Calculations on Ti4Ag4Cu4Al3Ga [P-43m] with r²SCAN yield a calculated density of 7.121 g/cc, an average distance from each atom to its closest neighbor of 2.683 Å, an a of 6.212 Å, a mean separation ⟨d⟩ between aluminum and its 8 closest neighbors of 2.686 Å and a mean separation ⟨d⟩ between gallium and its 8 closest neighbors of 2.702 Å.
Calculations on the Pt₂TiZrSi₂ (010) surface [Pmc2₁, no. 26] (d_slab = 14.9 Å) with PBEsol+DMFT yield a maximum PM-phase persistent d-shell moment of 0.237 μ_B, a maximum equal-time d-shell moment of 1.638 μ_B and a QP mass enhancement of 1.097.
Calculations on an ultrathin sheet of Sn₂GeS₂Se₄ [C2/m, no. 12] (1-layer-thick film) with HSE06+D3 yield a CBM depth below vacuum of 5.20 eV.
With r2SCAN+D3(BJ)-ATM, we obtain for silicon at the gold position (SiAu) in delta-SnAu [P6₃/mmc, no. 194] (sublattice concentration 1/16) a density of states within about 0.4 eV of the Fermi energy of 0.344 states/eV per atom.
With LDA, we obtain for Ni2B [I4/mcm] a density of states within about 0.4 eV of the Fermi energy of 0.658 states/eV per atom.
With GGA-PBEsol, we obtain for a neutral tellurium-on-zinc antisite defect (TeZn) in ZnCdBeTe₃ [P3m1, no. 156] (24-atom cell, μ_i = μ_i(pure element)) a ΔE_f of 2.64 eV.
With r²SCAN, we obtain for tin at the cobalt position (SnCo) in delafossite CoPdO₂ (sublattice concentration 1/7) a density of states within about 0.4 eV of the Fermi energy of 0.310 states/eV per atom.
With GGA-PBEsol, we obtain for LuY₃Si₄ [Cm, no. 8] a S-wave velocity of the polycrystalline material of 3.470 km/s and a Θ_D (elastic) of 415.9 K.
With GGA-PBEsol, we obtain for Tl₃Cs₂Br₅ [C2/m, no. 12] (remark: doubtful) a harmonic mean of the directional hole effective masses of 1.228 mₑ.
With HSE, we obtain for a neutral germanium vacancy defect (VGe) in ZnCaGe [P6₃/mmc, no. 194] (24 atoms/cell) a density of states within about 0.4 eV of the Fermi energy of 0.270 states/eV per atom.
With GGA-PBEsol, we obtain for the Ga₂SiS (110) surface [I-42d, no. 122] (d_slab = 7.8 Å) a surface energy per unit area of 0.73 J/m².
Calculations on ZnSr₂P₂ [Ibam, no. 72] with MACE-MPA-0 (machine-learned potential) yield a Θ_D (elastic) of 282.9 K.
With r2SCAN+SOC, we obtain for Cu₃Au [Pmmm, no. 47] a density of states within about 0.4 eV of the Fermi energy of 0.285 states/eV per atom.
With GGA-PBEsol, we obtain for Pb₅Sn₃S₂Se₄Te₂ [I4/mmm, no. 139] a density of states within about 0.4 eV of the Fermi energy of 0.096 states/eV per atom and a highest zone-center phonon frequency of the computed cell of 206.9 cm^-1.
Calculations on Sb substituting for Sn in La5AuSn2 [Pbam] (1 in 8) with AM05 (remark: doubtful: it includes the strain energy of another functional's geometry) yield a substitutional energy of -0.78 eV.
With GGA-PBEsol, we obtain for the V₃Mg₂O₈ (100) surface [C2/m, no. 12] (d_slab = 4.9 Å) a net magnetic moment μ of 0.23 μB/atom.
With r²SCAN, we obtain for chlorine at the oxygen position (ClO) (5-fold site) in Rb₂Sb₂Al₂O₇ [P-3m1, no. 164] (sublattice concentration 1/14) a total spin moment m_s of the cell of 1 μ_B and a largest single-site spin moment (m_max) of 0.305 μ_B.
Calculations on a neutral native zinc interstitial (Znᵢ) in Ga₃ZnLa [I4mm, no. 107] (25-atom cell, μ_i = μ_i(pure element)) with GGA-PBEsol yield a ΔE_f of 2.88 eV.
Calculations on neutral copper in an interstitial position (Cuᵢ) in I [P2/c, no. 13] (32-atom cell, μ_i = μ_i(pure element)) with rVV10 yield a ΔE_f of 0.49 eV.
With r²SCAN, we obtain for the rutile-type RuO₂ (110) surface (d_slab = 12.6 Å) a density of states within about 0.2 eV of the Fermi energy of 0.617 states/eV per atom.
Calculations on a neutral tellurium vacancy defect (VTe) (site 5 of 5) in Zr₃SeTe₅ [P3m1, no. 156] (36 atoms/cell) with rVV10 yield a density of states within about 0.4 eV of the Fermi energy of 0.428 states/eV per atom.
Calculations on hydrogen at the oxygen position (HO) (next to 1 Cu) in CuCa₂O₃ [Immm, no. 71] (x_H = 16.7%) with PBEsol+U (remark: doubtful: the average over energy may be far from the value at the Fermi level itself, and can even change the other way) yield a density of states within about 0.4 eV of the Fermi energy of 0.235 states/eV per atom.
Calculations on indium at the gold position (InAu) in AuPt₃ [P4/mmm, no. 123] (x_In = 12.5%) with LDA yield a density of states within about 0.4 eV of the Fermi energy of 1.216 states/eV per atom.
Calculations on Ru₅V₃ [Pbam, no. 55] with MACE-MPA-0 (machine-learned potential) (remark: without LO-TO splitting) yield a top zone-centre optical mode of 255 cm^-1.